First-principles data

## a free-standing (011) film of 8 cation layers cut from monoclinic (P21/c) HfO2, with 2 H2O taken up on each face per 37 Å² cell
r²SCAN+rVV10 results
remark: not checked against measurements
mean Bader charge of the cations in cation layer 1, counted inward from the surface and averaged over the two faces: 2.66 e
mean Bader charge of the cations in cation layer 2, counted inward from the surface and averaged over the two faces: 2.66 e
mean Bader charge of the cations in cation layer 3, counted inward from the surface and averaged over the two faces: 2.65 e
mean Bader charge of the cations in cation layer 4, counted inward from the surface and averaged over the two faces: 2.65 e

## freestanding (110)-oriented ZrO2 thin film 8 cation layers thick, cut from the ferroelectric orthorhombic Pca2_1 phase, top and bottom surfaces each with 1 adsorbed NH3 per 37 Å² cell, polar direction c
r²SCAN+rVV10 results
remark: not checked against measurements
mean Bader charge of the cations in cation layer 1, counted inward from the surface and averaged over the two faces: 2.64 e
mean Bader charge of the cations in cation layer 2, counted inward from the surface and averaged over the two faces: 2.66 e
mean Bader charge of the cations in cation layer 3, counted inward from the surface and averaged over the two faces: 2.68 e
mean Bader charge of the cations in cation layer 4, counted inward from the surface and averaged over the two faces: 2.68 e